[B3LYP] RuOs2P12 [P-1, No. 2] (remark: doubtful: it includes the strain energy of another functional's geometry): energy of mixing from OsP4 and RuP4 in the P-1 structure = 1.347 meV/atom